Calculated properties

second transition state in the aqueous cleavage of the Si-N bond of SiH-NH at a corner of the cage Si4(NH)6, whose other corners bear H (a cluster model of silicon nitride) by water (helped by H3PO4), 3 further explicit waters, etchant at 1 mol/L, associative path; at this point: Si-N breaks and H transfer by B3LYP-D4/C-PCM → Si–N distance to the leaving group 2.139 Å, abs(ν$_{imag}$) 536 cm-1
third transition state in the aqueous cleavage of the Si-N bond of Si(NHSiH3)2F-NHSiH3 (a cluster model of silicon nitride) by water (helped by NH4⁺), 3 further explicit waters, etchant at 1 mol/L, associative path; at this point: 2 H transfers by B3LYP-D4/C-PCM → Si–N distance to the leaving group 1.722 Å, abs(ν$_{imag}$) 753 cm-1
second transition state in the aqueous cleavage of the Si-N bond of Si(NH2)2(OH)-NHSiH3 (a cluster model of silicon nitride) by water (helped by F⁻), 3 further explicit waters, etchant at 1 mol/L, associative path; at this point: 2 H transfers by B3LYP-D4/C-PCM → Si–N distance to the leaving group 1.746 Å, abs(ν$_{imag}$) 865 cm-1
first intermediate in the aqueous cleavage of the Si-N bond of Si(OH)3-NHBH2 (a cluster model of SiBN) by HF with H3O⁺, 3 further explicit waters, etchant at 1 mol/L, its parts already together, associative path; at this point: adduct by B3LYP-D4/C-PCM → Si–N distance to the leaving group 1.749 Å, d(Si–F) of the new bond 1.685 Å, angle subtended at the central atom by the added group and the leaving group 96 degrees